Q: What does HISS give for AlV in #65?
A: The calculated bandgap is 0.00 eV.

Task: estimate the LDA result for C₂GeTa₄Zn in #187 (using the V₄ZnGeC₂ cell parameters).
Answer: N(E) within ~0.2 eV of E_F 0.415 states/eV per atom

Task: estimate the PET-OMat-S (machine-learned potential) result for IrPt₂Zn in #65.
Answer: Voigt–Reuss–Hill shear modulus 95.22 GPa, aggregate Young's modulus Y (VRH) 251.1 GPa, ν_H 0.318, polycrystalline longitudinal sound velocity 4.441 km s⁻¹, transverse elastic wave velocity in the polycrystal 2.293 km s⁻¹ and Debye temperature from elastic constants 311.0 K

Q: What does r2SCAN give for AsPPdRb₂ in #11?
A: The a is 6.687 angstrom, the unit-cell edge length b is 6.118 angstrom, the length of lattice vector c is 7.979 angstrom, the density is 4.254 g/cc, the average nearest-neighbor distance ⟨d_NN⟩ is 2.774 angstrom and the β (conventional cell) is 113.6 deg.

Q: What does r²SCAN+rVV10 give for MnNi₁₀Sn in #12?
A: The magnetization M is 0.75 μ_B/atom.

Task: estimate the PBEsol result for CsRbTe₂ in #26.
Answer: average volume per atom 40.5 Å³ per atom

Task: estimate the HSE06 result for FrBiF6 in R-3.
Answer: E_f -2.26 eV/atom

Task: estimate the PBEsol+SOC result for Ru3WO8 in Immm.
Answer: N(E) within ~0.4 eV of E_F 0.495 states/eV per atom